Computed values

Crystal	System	Theory	Remark	E_seg at the most stable site (reference: most stable site in bulk Ru, negative = bound) [eV]
Sn at the (11-24)[1-100] symmetric tilt boundary in hexagonal close-packed Ru	solute coverage 1.55 atoms/nm²	PBEsol	the same calculation in r2SCAN missed its lab check	-1.18